{"compound": "tetragonal RuRh2NiAl4(110) surface", "space_group": "P4mm", "system": "4.2 Å film", "method": "PBEsol", "surface energy [J/m²]": 2.3}
{"compound": "SrCa2Te3", "space_group": "P-3m1", "system": "(10-10) surface, 11.8 Å film", "method": "PET-OMAD-S (machine-learned potential)", "surface energy [J/m²]": 0.9}